La2ZnGa3Al4 (P-4m2), Hg substituting for Ga (5-fold site), 1 in 12 | WC (remark: doubtful: it includes the strain energy of another functional's geometry) | substitution energy -0.5 eV
Ge5Si9C2 (Pmm2), As substituting for Ge (next to 1 C), 1 in 20 | HSE06 | density of states within about 0.4 eV of the Fermi energy 0.081 states/eV per atom